formula	symmetry	case	method	result
BaGaIrSr	Cm, #8	-	DFT (PBEsol)	lattice parameter a 7.524 Å; unit-cell parameter b 4.344 Å; c-axis length 8.583 Å; D_calc 6.025 g/cc; average distance from each atom to its closest neighbor 2.867 Å; mean interatomic distance between gallium and its 3 nearest neighbouring atoms 2.508 Å
AlN3ScY	P3m1, #156	silicon dopant on an aluminum site (site 1 of 2), 1 in 8	r2SCAN meta-GGA	lattice parameter a 3.173 Å; c-axis length 15.62 Å; average distance from the impurity site to the 6 nearest atoms 2.051 Å; change in average atomic volume -0.553 %